DFT results

Within rev-vdW-DF2, a bilayer of WSSe (S-W-Se from the bottom) on WSSe (Se-W-S from the bottom) midway between AbA BcB and AbA CaC stacking (notation starts at the bottom, capitals mark anions, charge added by symmetric dual gating, carriers thermalized at 300 K, structure kept fixed) (remark: not checked against measurements) is found to have a Fel − Fel(AbA BcB) at 3×10¹³ holes per cm² of 17.95 meV per unit cell, a Fel − Fel(AbA BcB) at 1×10¹³ holes per cm² of 17.27 meV per unit cell, a Fel − Fel(AbA BcB) at 0.3×10¹³ holes per cm² of 16.96 meV per unit cell, an electronic free energy relative to AbA BcB stacking with no carriers of 16.81 meV per unit cell, a Fel − Fel(AbA BcB) at 0.3×10¹³ electrons per cm² of 16.83 meV per unit cell and a Fel − Fel(AbA BcB) at 1×10¹³ electrons per cm² of 16.84 meV per unit cell. SiHF3* → SiF3* + H* on Rh(211) was studied in harmonic transition-state theory on r²SCAN+rVV10//rev-vdW-DF2 (remark: the same calculation in rev-vdW-DF2 missed its lab check on barriers; the path may rise further; it probably has a faster way to split; only an estimate, as no saddle converged; the slab's lower magnetic state isn't used), where its log10(kf/s⁻¹) at 200 °C equals 11.4, its log10(kf/s⁻¹) at 300 °C equals 11.6, its log10(kf/s⁻¹) at 400 °C equals 11.7, its log10(k_rev/s⁻¹) at 300 °C, per site at unit coverages equals -2.7 and its log₁₀ of the surface reaction probability per collision from the gas phase at 300 °C equals -0.7.